* Ta4Mo [R-3m], +2.25% axial strain along [11-20] at fixed cross-section: EAM (force field) energy relative to the unstrained cell 8.386 meV/atom, uniaxial stress, positive in tension 6.720 GPa
* CaPb2I6 [C2/m]: mBJ mean electron effective mass 0.56 m_e
* Na2MoF5 [P4/mmm]: DFT (r2SCAN) (remark: not the ground state) volume 17 Å³/atom
* LuScV2O8 [I-4m2]: WC calculated band gap 2.7 eV